DFT results

[r²SCAN ΔSCF] low-density amorphous InGaZnO4 (5.24 g/cm³), Zn atom (neighbours O at 1.86, 1.93, 2.03 and 2.12 Å; nearest metal Ga at 2.77 Å), quenched structure 3, no defects (remark: not checked against measurements; a learned potential made the glass): core-level Zn 2p binding-energy shift (relative to its element's mean in the defect-free film) = -0.14 eV
[HSE06-D3(BJ)//r²SCAN+rVV10 with a ωB97M-V cluster correction] α-cristobalite SiO2(101) with 4.9 single silanols per nm², etch step (*O)GeF3 + H2O(g) → *OH + GeF3(OH)(g) (H2O breaking the last Ge-O back bond; once the site has reacted with 2 HF; Ge in place of the reacting Si atom; the site also has a dative bond to *OH), 1.63 nm² cell (remark: not checked against measurements): adsorption energy before reaction (negative if bound) = -0.84 eV, reaction energy (from the separated reactants to the separated products) = 0.26 eV, reaction energy (from the separated reactants to the adsorbed products, before desorption) = -0.62 eV, desorption energy of the gaseous product = 0.88 eV